DFT results

* reaction H2* → 2 H* on Ru(0001) precovered with 2.9 tmm per nm², 1.02 nm² cell, tmm: trimethylenemethane: harmonic transition-state theory on rev-vdW-DF2 (remark: this method missed its lab check on clean surfaces' barriers) log10 of the reverse rate coefficient in s⁻¹ per surface site at 300 °C, for unit coverages of the reacting species 8.0, log10 of the reactive sticking coefficient at 300 °C, neglecting site blocking by the layer -0.2
* amorphous SiO2 with 4.1 OH/nm², MoF6 adsorbed on a full inhibitor layer of acetylacetone (enol) (bound by Hacac → C5H7O2* + H*; 0.7 per nm²), simulation cell cross-section 1.45 nm²: transition-state theory on HSE06-D3(BJ)//r²SCAN+rVV10 (remark: not checked against measurements; one patch of a glass that a learned potential made; the slab has a lower form; with estimated vibrations) Arrhenius desorption activation energy of the intact molecule at 400 °C 0.61 eV, log10(k_des/s⁻¹) for molecular desorption at 250 °C 9.4, log10(k_des/s⁻¹) for molecular desorption at 400 °C 10.7, log10(k_des/s⁻¹) for molecular desorption at 550 °C 11.5
* β-Si3N4, V_N–Ti_Si pair, charge 0, spin 1/2, on the N site with 3 Si at a mean 1.73 Å, about Cs symmetry, nucleus: N with 2 Si at 1.71 Å and 1 Ti at 2.00 Å, 2.0 Å from the atom with the most spin: r²SCAN on HSE06 geometries CQ(¹⁴N) -1.65 MHz, ∫(ρ↑ − ρ↓) dV over the atom's Voronoi cell 0.057 electrons
* clean (-111)-oriented monoclinic HfO2 surface, Hf atom (bonded to 4 N, and to 2 O of the surface) of intact adsorbed Hf(NEtMe)4, θ = 0.76 nm⁻²: PBEsol ΔSCF on r²SCAN+rVV10 geometries (remark: its lab check passed, but had no case like this; its calibration, in a metal, may not carry over; less sure for a transition metal in a compound) EB(Hf 4f7/2) (adsorbate-free surface E_vac = 0, calibrated to one experimental line) 20.35 eV
* clean surface of InGaZnO4 in the amorphous phase, O atom (bonded to N) of intact adsorbed N2O, θ = 0.86 nm⁻²: PBEsol ΔSCF on r²SCAN+rVV10 geometries (remark: not checked against measurements; one small patch, and a learned potential made the glass; less sure, as electrons probably drifted into a level that the hole pulls down) O 1s binding energy shift relative to O bonded to N in gas-phase N2O -0.41 eV
* amorphous phase of In-Ga-Zn-O with 2:1:1 cation stoichiometry, O atom (neighbours Ga at 1.88 Å (which has 5 O), Zn at 1.95 Å (5 O), In at 2.06 Å (5 O)), undefected host, quenched structure no. 2, broadening width 1 eV, energies corrected to reproduce the experimental peak in ZnO: r²SCAN with a full core hole (remark: not checked against measurements; a learned potential made the glass) O K-edge XAS peak cross-section (1st of 3 peaks) 1.05 Mb, O K-edge XAS intensity at the top of peak 2 of 3 (as a cross section) 0.59 Mb, photoabsorption cross-section σ at the 3rd of 3 O K-edge peaks 0.72 Mb
* gaseous TiH2, name: titanium dihydride: ωB97M-V without VV10//ωB97X-D3(BJ) (remark: not checked against measurements) rotationally averaged electronic polarisability in the static limit 8.72 Å3
* surface reaction cyclo[C(CC)CCHCHCHCH](ads) → cyclo[CCCHCHCHCH](ads) + C2(ads) on Mo(111): rev-vdW-DF2 (remark: this method missed its lab check) transition-state energy relative to the adsorbed reactant 0.74 eV
* ZrO2 in the tetragonal P42/nmc phase with 6.25% lanthanum and 6.25% vanadium substitution on the cation sublattice, zero pressure, one Zr28La2V2O64 SQS: r²SCAN (remark: not checked against measurements; the tetragonal cell is distorted, and is tetragonal only on average) average ion-clamped dielectric constant ε∞ 5.10
* amorphous phase of In-Ga-Zn-O with 1:1:2 cation stoichiometry, In atom (with a share of the trapped electrons; neighbours O at 2.19, 2.19, 2.19 and 2.37 Å; nearest metal In at 2.86 Å; 2.92 Å from the defect) at an O vacancy holding one H (charge -1; as H on metal; the missing O was bonded to 1 In and 2 Zn; nearest metals Zn at 1.9 Å, Zn at 2.3 Å, Zn at 2.9 Å, In at 2.9 Å and Zn at 3.3 Å): r²SCAN (remark: not checked against measurements; a learned potential made the glass; it may ionize in a larger cell; metals trap two of the electrons, and in HSE06 such forms are almost never as stable as charge +1; includes a lasting rearrangement of the glass; without the cell's charged background, about 0.2 eV higher per unit of positive charge; with the core hole its sign may differ) initial-state In 1s core-level binding energy shift relative to the In average in the defect-free film 0.07 eV, initial-state In 1s core-level shift (CLS) from the same atom's binding energy in the pristine structure 0.19 eV
* substitutional Ti atom in the topmost atomic layer of the stepped Ir(211) surface: r²SCAN+rVV10 on rescaled rev-vdW-DF2 geometries (remark: the same calculation in rev-vdW-DF2 missed its lab check on pure metals) formation energy of substitutional Ti on the Ir site (referenced to the elemental solids) -2.68 eV, energy of the impurity at this site relative to the same kind of site 4.6 Å deep (negative means more stable here) 0.03 eV
* lone Co ad-atom on Cu(110): r²SCAN+rVV10 distance to the closest Cu atom at the transition state for the easiest surface hop 2.34 angstrom, hTS of the easiest hop (zero at the clean surface's outermost atom) 0.86 angstrom, QTAIM (Bader) charge at the saddle point of the lowest-barrier hop 0.16 e, abs(ms) of the adatom from Hirshfeld partitioning, saddle point of the lowest-barrier hop 2.07 μB
* WOCl4 on the Si(100)-(2×1):Cl surface, one Cl on every dimer atom, molecular adsorbate, areal density 0.85 nm⁻²: RPBE-D3//r²SCAN+rVV10 (remark: not checked against measurements) binding energy to the surface (negative if bound) -0.37 eV